Computed values

According to HSE06, Re at the Cu position in CuBS2 (I-42d) (10% Re-doped) (remark: doubtful: differences from other cells or methods may come from unequal k-meshes, smearings or other settings) has a maximum site-projected spin moment of 1.304 Bohr magnetons. At the r2SCAN+rVV10 level, the (010) surface of Au2Ag6Sb (Immm) (4.3 Å film) (remark: doubtful) shows a work function φ of 4.12 eV. At the rev-vdW-DF2 level, Hf2Te3SCl4 (Cm) shows a harmonic average of the effective mass of holes over crystal directions of 0.681 m0, a median energy of optical transitions of 2.897 eV and a mixing energy relative to HfS2Cl2 and HfTe2Cl2 in the C2/m structure of -10.33 meV/atom. According to r2SCAN, neutral Ni on the Ge site (4-fold site) in CuNi4Ca2Ge3 (P-4m2) (30 atoms per supercell, pure elements as reference) has a formation enthalpy of 1.54 eV. At the HSE06 level, a thin (100)-oriented layer of Rh3Ru (thickness ≈ 8 Å, Os substituted for the outermost Ru) shows an electronic density of states near the Fermi level (within about 0.2 eV) of 1.010 states/eV per atom. According to PBEsol, the (10-10) surface of Ca6Sn2O (P-3m1) (11.9 Å film) has an electron affinity χ of 3.42 eV. At the PBEsol level, a (11-20)-oriented Sn6AuNi3 surface (R-3m) (4.3 Å slab) (remark: doubtful) shows an electronic density of states near the Fermi level (within about 0.2 eV) of 0.552 states/eV per atom. At the PBEsol level, a neutral vacancy on the Sb sublattice (next to 2 B) in InB4Sb5 (Cm) (supercell of 30 atoms) shows an electronic density of states near the Fermi level (within about 0.4 eV) of 0.141 states/eV per atom. At the r2SCAN level, a neutral vacancy on the Mn sublattice in Ir2MnHf3 (P4/mmm) (24 atoms per supercell, pure elements as reference) shows a formation enthalpy of 1.15 eV. According to HISS, neutral Ti on the Ta site in TaTi3C2 (P63/mmc) (supercell of 48 atoms) has an electronic density of states near the Fermi level (within about 0.4 eV) of 0.436 states/eV per atom. At the r2SCAN level, RhCa2N2 (I4/mmm) shows an electronic density of states near the Fermi level (within about 0.2 eV) of 0.676 states/eV per atom. According to r2SCAN, a neutral Hf vacancy in MgHf2Ga9 (P4/mmm) (24-atom cell, from the pure elements) has a formation enthalpy of 1.30 eV. According to WC, a (11-20)-oriented HfYP2 surface (R-3m) (3.8 Å slab) has a calculated energy gap of 0.00 eV. According to LDA, Bi2ScSbTe6 (Pm) has a harmonic average of the effective mass of holes over crystal directions of 0.214 m0. According to PBEsol, Ga substituting for Sn in a sheet of HfMoSn2Se8 (1 in 6) (remark: doubtful: the cells may differ in a second way, such as a distortion that only some of them made, so their differences needn't come from the stated change) has a ΔE_sub of -0.01 eV. At the PET-OMat-S (machine-learned potential) level, Mn at the Ta position in L12 Rh3Ta (Pm-3m) (substitution level 1/8) shows a ΔE_sub of 2.41 eV.